DFT results

crystal	system	theory	remark	Ea(molecular desorption, 250 °C) in the Arrhenius rate law [eV]	log10 of the frequency factor for molecular desorption in s⁻¹ at 250 °C	decadic logarithm of the molecular desorption rate constant in s⁻¹ at 150 °C	decadic logarithm of the molecular desorption rate constant in s⁻¹ at 250 °C	decadic logarithm of the molecular desorption rate constant in s⁻¹ at 350 °C
amorphous SiO2 with 4.1 OH per nm²	HfCl4 adsorbed on a full inhibitor layer of trimethoxy(phenyl)silane (bound by SiPh(OMe)3 + H* → SiC8H11O2* + CH4O; 2.1 per nm²), less one molecule per cell,, 1.45 nm² cell	transition-state theory on r²SCAN+rVV10	not checked against measurements; one patch of a glass that a learned potential made; the reference layer relaxed to a lower form; the slab has a lower form; with estimated vibrations	1.34	17.6	1.6	4.7	6.7